Calculated properties

Crystal; Space group; System; Theory; Remark; Result
trigonal lithium indium telluride; P3̄m1; +0.75% axial strain in the [112̄0] direction; PBEsol; without LO-TO splitting; highest zone-center phonon 250 cm⁻¹
orthorhombic BaSrIr₂Ge₆; Amm2; -; PBEsol; -; formation energy -0.6 eV per atom